DFT results

Task: estimate the rSCAN result for Cs2AgCoI2Cl4 (C2/m) (remark: doubtful: it includes the strain energy of another functional's geometry).
Answer: excess enthalpy over a mechanical mixture of P-3m1 Cs2AgCoCl6 and P-3m1 Cs2AgCoI6 3.510 meV atom⁻¹

Q: What does DFT-LDA give for Cs2AgCoI4Cl2 (C2/m) (remark: doubtful: it includes the strain energy of another functional's geometry)?
A: The excess enthalpy over a mechanical mixture of P-3m1 Cs2AgCoCl6 and P-3m1 Cs2AgCoI6 is 3.451 meV atom⁻¹.